First-principles data

Ba2CaO6U (R-3, #148) was studied in r²SCAN, where its density equals 6.58 g/cm³, its energy above competing phases equals -50 meV/atom and its cohesive energy equals 6.26 eV/atom.
Within r²SCAN, CsF6NaTh (P-3, #147) is found to have a density of 5.46 g/cm³, an energy above competing phases of -11 meV/atom and a cohesive energy of 5.30 eV/atom.
KCuCr2Se4 (C2) was studied in r²SCAN, where its density equals 5.21 g/cm³, its energy above competing phases equals 57 meV/atom and its cohesive energy equals 3.55 eV/atom.
Within r²SCAN, NdPdAg4As2 (P21/m) (no spin) is found to have a density of 9.00 g/cm³ and a states at Fermi level of 0.36 per eV per atom.
F4GdRb (P-6, #174) was studied in GGA-PBE, where its density equals 5.60 g/cm³, its energy above competing phases equals 63 meV/atom and its cohesive energy equals 5.09 eV/atom.
Within r2SCAN+U, CdFe2O5Sr (Cc, #9) is found to have a density of 5.62 g/cm³ and an energy above competing phases of 28 meV/atom.
Within r²SCAN, CaMn3O6 (R3, #146) is found to have a density of 4.68 g/cm³, an energy above competing phases of 51 meV/atom and a cohesive energy of 5.20 eV/atom.
Within r²SCAN, BeF4Li2 (Fd-3m, #227) is found to have a density of 2.85 g/cm³, an energy above competing phases of 11 meV/atom and a cohesive energy of 4.82 eV/atom.
Within r²SCAN, CoSiSr (P4/nmm, #129) is found to have a density of 4.23 g/cm³, an energy above competing phases of -16 meV/atom, a cohesive energy of 4.15 eV/atom and a states at Fermi level of 0.48 per eV per atom.
F6KNb (Fm-3m, #225) was studied in r²SCAN, where its density equals 2.17 g/cm³, its energy above competing phases equals 14 meV/atom and its cohesive energy equals 4.96 eV/atom.
AgCaSrZn (F-43m, #216) was studied in r²SCAN, where its density equals 4.60 g/cm³, its cohesive energy equals 2.25 eV/atom and its states at Fermi level equals 0.80 per eV per atom.
Within r²SCAN, lacunar spinel AlMo4S8 (F-43m, #216) is found to have a density of 4.73 g/cm³, an energy above competing phases of -26 meV/atom and a cohesive energy of 4.83 eV/atom.
cubic F6MnZr was studied in r2SCAN+U, where its density equals 3.08 g/cm³ and its energy above competing phases equals 5 meV/atom. As measured, it has a density of 3.177 g/cm³ (cubic, ordered ReO3 type, X-ray density).
Rb2NpF8 (I4/mmm) was studied in r²SCAN, where its density equals 3.85 g/cm³, its energy above competing phases equals -25 meV/atom and its cohesive energy equals 4.37 eV/atom.
CaCdPb (P-62m, #189) was studied in r²SCAN, where its density equals 7.18 g/cm³, its energy above competing phases equals 8 meV/atom, its cohesive energy equals 2.50 eV/atom and its states at Fermi level equals 0.18 per eV per atom.
Within r²SCAN, Au5Ca (F-43m, #216) is found to have a density of 14.38 g/cm³, a cohesive energy of 3.64 eV/atom and a states at Fermi level of 0.25 per eV per atom.
Within r2SCAN+rVV10, CsPaS3 (Pm-3m, #221) is found to have a density of 5.23 g/cm³, an energy above competing phases of -66 meV/atom and a cohesive energy of 5.22 eV/atom.
TaCoB2 (Pnma) was studied in r²SCAN, where its density equals 11.56 g/cm³, its cohesive energy equals 6.88 eV/atom and its states at Fermi level equals 0.33 per eV per atom.
LaZnSb (P4/nmm) was studied in r²SCAN, where its density equals 6.89 g/cm³, its energy above competing phases equals 351 meV/atom, its cohesive energy equals 3.34 eV/atom and its states at Fermi level equals 0.52 per eV per atom.
Ta2NiTe3 (P21/m) was studied in r2SCAN+rVV10, where its density equals 9.50 g/cm³, its energy above competing phases equals 150 meV/atom, its cohesive energy equals 5.11 eV/atom and its states at Fermi level equals 0.09 per eV per atom.
Within r²SCAN, AlCr3Te8Zn2 (R-3m, #166) is found to have a density of 5.92 g/cm³, an energy above competing phases of 16 meV/atom and a cohesive energy of 3.01 eV/atom.
Within r²SCAN, Fe2Ga2Mn3 (I4/mmm, #139) is found to have a density of 7.39 g/cm³, a cohesive energy of 3.60 eV/atom and a states at Fermi level of 0.441 per eV per atom.
BCl2O3RbZn2 (R32, #155) was studied in r²SCAN, where its density equals 2.94 g/cm³, its energy above competing phases equals -4 meV/atom and its cohesive energy equals 4.38 eV/atom.
Within r2SCAN+U, Lu2NiCoO6 (P21/c) is found to have a density of 9.05 g/cm³ and an energy above competing phases of 6 meV/atom.